Calculated properties

| crystal | symmetry | case | theory | remark | E_surf [J/m2] |
|---|---|---|---|---|---|
| tetragonal Sn2GaTa5(112) | #140 | - | r2SCAN meta-GGA | - | 1.98 |
| monoclinic Sn2Pd3Ca(11-3) | #12 | - | r2SCAN meta-GGA | - | 0.95 |
| HfZn | Pm-3m | (111) surface | r2SCAN meta-GGA | - | 2.10 |
| La2Re2Si2C | C2/m | (001) surface | r2SCAN meta-GGA | - | 1.00 |
| Er2RhGa3 | Cm | (20-1) surface | r²SCAN+rVV10 | - | 1.28 |
| tetragonal Hf3Mg5(001) | #123 | - | r²SCAN+rVV10 | - | 0.92 |
| monoclinic LaPbSe3(10-1) | #14 | - | r²SCAN+rVV10 | perhaps lowered by a distortion | 0.24 |
| rhombohedral Au4La3(01-12) | #148 | - | r2SCAN meta-GGA | - | 0.89 |
| orthorhombic Hg3Rb2Se4(001) | #72 | - | r²SCAN+rVV10 | - | 0.34 |
| orthorhombic NiTaB(170) | #63 | non-spin-polarized | r²SCAN+rVV10 | - | 3.61 |
| Pt2ZnIn2 | P-3m1 | (10-10) surface | r2SCAN meta-GGA | - | 1.15 |
| tetragonal AlCd2AgSe4(102) | #121 | - | r²SCAN+rVV10 | - | 0.53 |